Calculated properties

ordered MgS₀.₆Te₀.₂Se₀.₂ in Imm2, No. 44 / LDA (remark: doubtful: it includes the strain energy of another functional's geometry) / formation energy referenced to the Immm phases of Mg₅S₃Se₂ and Mg₅S₃Te₂ 12.34 meV/atom